{"compound": "MgPb4S4Se", "space_group": "Cm, No. 8", "method": "PBE", "atomic volume [A^3/atom]": 26.3}
{"compound": "VHfO4", "space_group": "Pmn21, No. 31", "method": "MACE-MPA-0 (machine-learned potential)", "bulk modulus B0 [GPa]": 193}